DFT results

r²SCAN gives CoNiCu2 (P3m1) a lattice constant a of 2.486 Å and a lattice parameter c of 8.277 Å.
HISS gives the (010) surface of VIr5 (Cmmm) (11.4 Å film) a vacuum work function of 5.09 eV.
HSE predicts that the (110) surface of TiTa2Ru4Al (P4/mmm) (8.7 Å film) has a mean density of states in a window of roughly ±0.2 eV centred on E$_F$ of 0.316 states/eV per atom.
r²SCAN predicts that the (010) surface plane of Sr$_2$Bi$_2$O$_2$S$_3$ (C2/m) (5.9 Å slab) has an electron affinity (EA) of 3.52 eV.